r2SCAN+rVV10 predicts that potassium pentafluorotellurate (KTeF<sub>5</sub>) (space group Pbcm) has a heat of formation of -2.61 eV/atom.
r2SCAN meta-GGA predicts that Cu<sub>12</sub>Al<sub>3</sub>Si (space group P4/mmm) has a heat of formation of -0.16 eV/atom.
r2SCAN+rVV10 predicts that YTh<sub>3</sub> (space group C2/m) has a heat of formation of 0.05 eV/atom.
r2SCAN meta-GGA predicts that Sc<sub>3</sub>ZrN<sub>3</sub> (space group C2/m) has a heat of formation of -1.84 eV/atom.
r2SCAN+rVV10 gives CaBe2Ge2-type GdIr<sub>2</sub>Si<sub>2</sub> a heat of formation of -1.11 eV/atom.
r2SCAN+rVV10 gives Ag2CdSiTe2Se2 (space group C2) a heat of formation of -0.29 eV/atom.
r2SCAN+rVV10 gives ordered Mg<sub>0.5</sub>Cd<sub>0.5</sub>Se (space group P-4m2) a heat of formation of -1.09 eV/atom.
r2SCAN+rVV10 predicts that Nd<sub>3</sub>UO<sub>6</sub>Cl<sub>3</sub> (space group P6<sub>3</sub>/m) has a heat of formation of -3.43 eV/atom.
r2SCAN meta-GGA gives Na2Mn3O7 (space group P-1) a heat of formation of -2.08 eV/atom.
r2SCAN meta-GGA gives Ti<sub>2</sub>VO<sub>5</sub> (space group Cmcm) a heat of formation of -3.09 eV/atom.
HSE06+D3 predicts that CaGeN<sub>2</sub> (space group I-42d) has a heat of formation of -0.83 eV/atom.
r2SCAN meta-GGA gives Ti<sub>2</sub>GaN MAX phase a heat of formation of -1.33 eV/atom.
Experimentally, ThTi2O6 (C2/m) has a formation enthalpy of -3095 kJ/mol (monoclinic (thorutite), 298 K). HSE06 hybrid DFT predicts that brannerite-type thorium titanate has a heat of formation of -3.49 eV/atom.
r2SCAN meta-GGA predicts that Y<sub>6</sub>In<sub>2</sub>N (space group Fm-3m) has a heat of formation of -0.76 eV/atom.
HSE06+D3 gives cadmium thiogallate (CdGa<sub>2</sub>S<sub>4</sub>) (space group I-4) a heat of formation of -0.83 eV/atom.
r2SCAN meta-GGA predicts that Hf<sub>2</sub>NiGe (space group P2<sub>1</sub>/m) has a heat of formation of -0.66 eV/atom.
r2SCAN meta-GGA predicts that Y<sub>4</sub>ThAs<sub>5</sub> (space group I4/m) has a heat of formation of -1.79 eV/atom.
Experimentally, La6WO12 (phase not stated) has a formation enthalpy of -6412 kJ/mol, or -3.4977 eV/atom. r2SCAN+rVV10 predicts that La<sub>6</sub>WO<sub>12</sub> (space group R-3) has a heat of formation of -3.56 eV/atom.
r2SCAN+rVV10 predicts that Y<sub>3</sub>As<sub>2</sub>Te (space group P-3m1) has a heat of formation of -1.81 eV/atom.
r2SCAN meta-GGA predicts that Sc<sub>3</sub>CuGa<sub>2</sub> (space group P-3m1) has a heat of formation of -0.54 eV/atom.
r2SCAN meta-GGA gives BaCu<sub>2</sub>As<sub>2</sub> (space group I4/mmm) a heat of formation of -0.61 eV/atom.
r2SCAN meta-GGA gives YCrTeO<sub>6</sub> (space group P-31c) a heat of formation of -2.35 eV/atom.
r2SCAN meta-GGA gives Dy<sub>3</sub>Pt<sub>5</sub>Ga<sub>6</sub> (space group Immm) a heat of formation of -1.05 eV/atom.
r2SCAN+rVV10 predicts that TaTe<sub>4</sub>I (space group P-1) has a heat of formation of -0.32 eV/atom.